Simulation summary

When Gd-doped polar orthorhombic ZrO2 (Pca2₁) with Gd on 12.5% of cation sites and charge-compensating vacancies on 3.12% of O sites (film orientation (111), +2% biaxial strain, Zr28Gd4O62 simulation cell, one quasi-random structure) is calculated with DFT (PBEsol) (remark: not checked against measurements; the polar phase is strongly distorted; a more distorted form of the stress-free polar phase is lower), the cell parameter a is 5.313 Å, the b lattice parameter is 5.145 Å and the unit-cell dimension along the c axis is 5.182 Å.